First-principles data

At the r²SCAN level, ScPt [Cmcm] shows a Pt-site Vzz of -18.9 ×10²¹ V/m² and an asymmetry parameter of the electric field gradient at Pt of 0.22.
According to r²SCAN, monoclinic PdIrO4 [P2/m, No. 10] has an Ir-site Vzz of 17.4 ×10²¹ V/m², an asymmetry parameter of the electric field gradient at Ir of 0.32, an Ir NQCC (absolute value) of 343 MHz and a position of the highest-frequency peak in the iridium NQR spectrum of 174 MHz.